Calculated properties

a mean-field microkinetic model on r2SCAN+rVV10//rev-vdW-DF2 (worse than guessing on published processes) predicts that thermal ALD of Rh on Rh(111) from RhH(PF3)4, then NH3 (doses: 10 Pa for 2 s then 100 Pa for 10 s, with 5 s purges) (remark: this model missed its lab check; the slab's lower magnetic state isn't used; unlimited, CVD-like growth from an endless supply of gas, with solid Rh2P favoured; not yet steady) has a net Rh atom uptake per ALD cycle at 100 °C of 4.3 atoms/nm².